Na2Sn2Se3 (I213) was studied in r2SCANh, where its V/N equals 27.6 Å^3/atom.
Within r²SCAN, Mn5Ni8Sn3 (Pm-3m) is found to have a formation energy per atom of -0.23 eV atom⁻¹.